Within r2SCAN, BaRhBN in P4/nmm is found to have a V/N of 15.9 Å^3/atom.

Ca3Ni6Sb4As2 in Immm was studied in r2SCAN, where its V/N equals 18.8 Å^3/atom.